tetragonal thallium indium ditelluride | r2SCANh | calculated least direct gap: 1.46 eV